First-principles data

| Formula | Symmetry | Functional | Result |
|---|---|---|---|
| AsCo₂NSr | Cmcm | r2SCAN | Co 3d PDOS per atom integrated over occupied states 7.7; centre of gravity of the occupied Co 3d states with respect to the Fermi energy -2.75 eV; As 4s PDOS per atom integrated over occupied states 1.7; centre of gravity of the occupied As 4s states with respect to the Fermi energy -12.18 eV; As 4p PDOS per atom integrated over occupied states 4.1; centre of gravity of the occupied As 4p states with respect to the Fermi energy -4.34 eV |
| Ge₂Ir₂La | P4/nmm | r2SCAN | Ge 4s PDOS per atom integrated over occupied states 1.4; centre of gravity of the occupied Ge 4s states with respect to the Fermi energy -9.36 eV; Ge 4p PDOS per atom integrated over occupied states 2.8; centre of gravity of the occupied Ge 4p states with respect to the Fermi energy -3.92 eV |
| PtSeTe₂Y₄ | P2/m | r2SCAN+rVV10 | Y 4d PDOS per atom integrated over occupied states 2.1; centre of gravity of the occupied Y 4d states with respect to the Fermi energy -3.00 eV; Pt 5d PDOS per atom integrated over occupied states 8.9; centre of gravity of the occupied Pt 5d states with respect to the Fermi energy -3.74 eV; Te 5s PDOS per atom integrated over occupied states 1.7; centre of gravity of the occupied Te 5s states with respect to the Fermi energy -12.31 eV |
| Rh₉Ti₂V | P4/mmm | r2SCAN | Ti 3d PDOS per atom integrated over occupied states 2.7; centre of gravity of the occupied Ti 3d states with respect to the Fermi energy -2.40 eV; V 3d PDOS per atom integrated over occupied states 3.7; centre of gravity of the occupied V 3d states with respect to the Fermi energy -2.29 eV; Rh 4d PDOS per atom integrated over occupied states 8.2; centre of gravity of the occupied Rh 4d states with respect to the Fermi energy -2.95 eV |